DFT results

When a neutral Mo-on-V antisite in VMo3N4 [P-3m1] (32-atom cell) is calculated with vdW-DF, the electronic DOS in a window of about ±0.4 eV centered on the Fermi energy is 0.409 states/eV per atom.
When a neutral vacant carbon site (VC) (site 2 of 2) in Al$_2$Zr$_5$C$_3$ [No. 12] (supercell of 30 atoms) is calculated with r²SCAN+D3(BJ)-ATM, the electronic DOS in a window of about ±0.4 eV centered on the Fermi energy is 0.377 states/eV per atom.